Simulation summary

Compound & Theory & Interfacial energy σ [J/m^2] \\
\hline
Si (111)/CoSi$_2$ interface, with S segregated at the interface & r2SCAN & 0.59 \\
BeTe (001)/Ir interface & r2SCAN & 1.33 \\
H-terminated diamond (110)/Re interface & r2SCAN & 1.98 \\
InAlAs$_2$ (001)/HfRh$_3$ interface & r2SCAN & 0.44 \\